First-principles data

At the DD-r2SCAN level, the C$_\text{O}$-Nb$_\text{Hf}$ associate in monoclinic hafnium(IV) oxide (ground-state configuration in each charge state) (remark: not checked against measurements) shows a ΔV$_{rel}$ (q = -2, E$_{F}$ = E$_{V}$) of 8.5 Å^3 and a defect relaxation volume in charge state -2 at E$_{F}$ = E$_{CBM}$ of 6.0 Å^3. At the DFT-r2SCAN level, Ru diffusion along the coincidence interface of Cu(111) with Si-terminated 3C-SiC(111) (matched at 13:9 surface cells, rotated by 13.9°, SiC strained by -1.4% and -1.4%) (remark: this method missed its lab check; an idealized interface; may depend on the cell's width) shows an E$_{seg}$ relative to the most stable bulk Cu site (negative = bound) of -1.02 eV. According to r2SCAN+rVV10, the ligand transfer F* + SiHCl(CH3)2 → H* + SiFCl(CH3)2, which hands H to a top Si atom (originally bonded to 3 O and 1 F) on amorphous SiO$_{2}$ with 4.1×10¹⁴ F atoms/cm² (A = 1.45 nm² per surface cell) (remark: not checked against measurements; one patch of a glass that a learned potential made; the surface is metastable, as it has a lower form) has an energy of adsorption before the reaction step (negative if bound) of -0.50 eV, a reaction energy from the separated reactants to the separated products of -0.01 eV, an energy change from the separated reactants to the products as adsorbed, desorption not included of -0.45 eV and an E$_{des}$ of the gaseous product of 0.43 eV. According to PBEsol on r2SCAN geometries, a Mo$_\text{Al}$ center in aluminium (Al) (Fm$\bar{3}$m, No. 225) (remark: not checked against measurements) has a Mo defect formation energy (reference: elemental bulk Mo) of -0.70 eV. At the rev-vdW-DF2 level, Hf(CH3O)(MeCp)(CH3) adsorbed on Hf/N-terminated HfN(100) shows a minimum adsorbate–surface Hf–N distance of 2.22 Å, a shortest adsorbate-surface Hf-Hf bond length of 3.15 Å, a minimum adsorbate–surface C–Hf distance of 2.54 Å, a minimum adsorbate–surface H–Hf distance of 2.22 Å, a minimum adsorbate–surface O–Hf distance of 2.14 Å and a d$_{max}$(Hf-C) within the adsorbate of 2.52 Å. At the LAK on r2SCAN geometries level, a Ga atom (bonded to 4 O at 1.85 to 1.93 Å) in amorphous ternary oxide containing indium and gallium in a mole ratio of 1 to 5 (non-defective cell, melt-quench realization 5) (remark: such values missed their lab check; a learned potential made the glass) shows a NQCC C_Q for Ga-71 of 37.6 MHz. At the r2SCAN+rVV10 level, the reaction O-H* + Ti(NMe2)4 → O-Ti(NMe2)3* + HNMe2 (first ligand exchange) on fully Si–OH terminated 4H-SiC(0001) surface (lateral cell area of 0.98 nm²) (remark: this method missed its lab check on barriers; on the hexagonally stacked one of this polytype's two terraces) shows an activation barrier from the adsorbed state of 0.19 eV, an E$_{TS}$ − E(separated reactants) of -0.55 eV and a reverse activation energy from the adsorbed products of 0.26 eV. According to optB88-vdW//rev-vdW-DF2, cyclo[CH(SiH)CHCHCHCH](ads) → cyclo[CH(Si)CHCHCHCH](ads) + H(ads) over Si-terminated Mo$_{5}$Si$_{3}$ (110) (remark: not checked against measurements) has a ΔE$_{rxn}$ (species adsorbed separately) of -0.16 eV. According to ωB97X-D3(BJ), the reactant complex of the gas-phase abstraction Pt(MeCp)(CH3)3 + Br → Pt(MeCp)(CH2)(CH3)2 + HBr (spin doublet) has an entropy relative to the separated reactants at 298 K and 1 bar of -110.3 J/(mol K), a length of the additional Pt-Br bond between the two reactants of 2.52 Å, a Mayer bond order of the additional Pt–Br bond between the two reactants of 0.65, a sum of Hirshfeld atomic charges Σq over the fragment from reactant 1 of 0.40 e and a net unpaired spin population on the atoms from the first reactant of 1.00. According to r2SCAN+rVV10, t-phase HfO$_{2}$ (space group P42/nmc) with 12.5 cation% Y and 6.25 cation% W (stress-free, Hf$_{26}$Y$_{4}$W$_{2}$O$_{64}$ SQS supercell, one configuration) (remark: this method missed its lab check; the tetragonal cell is distorted, and is tetragonal only on average) has a mean static k value at fixed strain of 28.4, a minimum principal value of the static relative permittivity tensor at fixed strain of 23.2, an intermediate principal low-frequency dielectric constant at constant strain, ionic plus electronic of 30.4 and a greatest principal value of the static relative permittivity tensor at zero strain change of 31.6. At the HSE06 ΔSCF on r2SCAN+rVV10 geometries level, an N atom (bonded to H and 2 C) of intact adsorbed pyrrole on bare Ge(100), with buckled dimers (p(2×2)) (coverage 0.78 per nm²) (remark: less sure, as electrons probably drifted into a level that the hole pulls down) shows a N 1s core-level binding energy (CLBE, from the surface's pre-adsorption vacuum level, aligned to one measured peak) of 405.50 eV. At the HSE06 on r2SCAN+rVV10 geometries level, WSe$_{2}$, 6 layers, stacking AbA BcB AbA BcB CaC AbA (site letters run upward through the stack, cations lowercase and anions uppercase) (remark: not checked against measurements) shows a fraction of the VBM state localized on layer 6 from the bottom of 12 %, a conduction band minimum at 0.56 of the way along Γ–K relative to the top vacuum level of -3.709 eV, a share of the CBM partial charge density in layer 1 from the bottom of 9 %, a share of the CBM partial charge density in layer 2 from the bottom of 22 %, a share of the CBM partial charge density in layer 3 from the bottom of 36 % and a share of the CBM partial charge density in layer 4 from the bottom of 23 %. According to LAK on r2SCAN geometries, an O atom (neighbours Ga at 1.87 Å (which has 4 O), In at 2.19 Å (5 O), In at 2.26 Å (3 O), In at 2.29 Å (6 O); 2.47 Å from the defect) at an O vacancy with one H 2.7 Å away (charge -1; as H on metal; the missing O was bonded to 2 In and 1 Ga; the metals nearest to the vacant site are In at 1.5 Å, Ga at 1.7 Å, In at 2.9 Å, Zn at 3.2 Å and In at 3.3 Å) in amorphous indium gallium zinc oxide with an atomic ratio of In:Ga:Zn = 3:1:1 (remark: such values missed their lab check; a learned potential made the glass; metals trap two of the electrons, and in HSE06 such forms are almost never as stable as charge +1; includes a lasting rearrangement of the glass) has a C_Q(¹⁷O) of 2.54 MHz and an electric field gradient asymmetry parameter of 0.33. At the BEEF-vdW on rescaled rev-vdW-DF2 geometries level, F diffusion toward the bulk at the Al-terminated Al$_{3}$Ti(110) surface (1.4 F/nm², most stable site at depth ≤ 2.15 Å → most stable site at 2.15–5 Å depth) (remark: not checked against measurements) shows an overall activation energy (no ZPE) of 0.33 eV. At the RPBE on r2SCAN geometries level, Ge on Zr's site in ZrC (Fm-3m) (rich limits set by the pure elements or spontaneous vacancies, ignoring other compounds) (remark: not checked against measurements) shows a defect formation energy of dissolved Ge, Zr-rich chemical potentials, bulk Ge reference of 5.46 eV and a defect formation energy of dissolved Ge, C-rich chemical potentials, bulk Ge reference of 4.58 eV. According to rev-vdW-DF2, Si$_{2}$Cl$_{6}$* → 2 SiCl$_{3}$* on Si-terminated NbSi$_{2}$(10$\bar{1}$2) with 6.5 CH$_{3}$/nm² preadsorbed (lateral cell area: 1.53 nm²) (remark: this method missed its lab check on clean surfaces' barriers; the surface itself rearranges; the layer rearranges into a higher form than its reference, and a lower one may exist; may include a further rebuilding of the surface; any barrier to entering the layer is left out; further bonds break past the saddle) has an E$_{TS}$ relative to the gas-phase reactant of 1.27 eV.